Calculated properties

According to GGA-PBEsol, a (100)-oriented surface of In5N2P3 [Imm2] (7.8 Å thick film) has a surface energy per unit area of 0.7 J/m².

At the MACE-MPA-0 (machine-learned potential) level, the (111) surface of bcc Fe [Im-3m] (4.0 Å film) shows a surface energy per unit area of 2.7 J/m². In experiments on Fe (δ, Im-3m), the mean surface energy is 1.91 J/m² (at melting point, in argon, zero creep).

According to MACE-MPA-0 (machine-learned potential), a (11-20)-oriented surface of LaLuO3 [P3m1] (7.5 Å thick film) has a surface energy per unit area of 1.0 J/m².

According to LDA, a (110)-oriented surface of AlTaO4 [C2/m] (3.6 Å thick film) (remark: doubtful: it includes the strain energy of another functional's geometry) has a surface energy per unit area of 1.0 J/m².

According to r²SCAN, the (111) surface of TiGa3 [Pm-3m] (4.5 Å film) has a surface energy per unit area of 0.9 J/m².

At the r²SCAN level, the (10-10) surface of HfTi2C3 [P-3m1] (8.2 Å film) (remark: doubtful: it includes the strain energy of another functional's geometry) shows a surface energy per unit area of 4.3 J/m².

At the PET-OMAD-S (machine-learned potential) level, a (11-20)-oriented surface of CaMgTe2 [P3m1] (11.8 Å thick film) shows a surface energy per unit area of 0.3 J/m².

At the GGA-PBEsol level, a (100)-oriented surface of Nb2CN [Imm2] (6.0 Å thick film) shows a surface energy per unit area of 3.2 J/m².

At the SevenNet-0 (machine-learned potential) level, a (11-20)-oriented surface of A-type Sc2O3 (10.1 Å thick film) shows a surface energy per unit area of 1.5 J/m².

According to SevenNet-0 (machine-learned potential), a (100)-oriented surface of PdNiSi2 [Pmn21] (3.4 Å thick film) has a surface energy per unit area of 1.0 J/m².

According to GGA-PBEsol, a (11-20)-oriented surface of CdSnSbBi [R3m] (7.0 Å thick film) has a surface energy per unit area of 0.4 J/m².

At the MACE-MPA-0 (machine-learned potential) level, the (110) surface of TiCrH [Amm2] (6.2 Å film) shows a surface energy per unit area of 1.9 J/m².

According to rSCAN, a (11-20)-oriented surface of ordered MgS0.75Te0.25 [P3m1] (8.3 Å thick film) (remark: doubtful: it includes the strain energy of another functional's geometry) has a surface energy per unit area of 0.4 J/m².

At the optB88-vdW level, the (11-20) surface of Cu2SnBi [P-6m2] (8.5 Å film) shows a surface energy per unit area of 0.8 J/m².

According to SevenNet-0 (machine-learned potential), a (010)-oriented surface of ordered AlP0.25As0.5Sb0.25 [Cm] (6.1 Å thick film) has a surface energy per unit area of 0.6 J/m².

According to GGA-PBEsol, a (110)-oriented surface of PtAl4 [I4/m] (13.1 Å thick film) has a surface energy per unit area of 0.8 J/m².